Ti3STe5 [P3m1]; HSE06; density of states within about 0.2 eV of the Fermi level: 0.272 states/eV per atom
Pd4YLa3O10 [Pm]; r2SCAN; energy of formation: -2.40 eV per atom
CdSi [Cmcm]; LAK; density of states within about 0.4 eV of the Fermi level: 0.275 states/eV per atom
CaIn2S4 [Cccm]; LDA; mean electron mass: 0.25 electron masses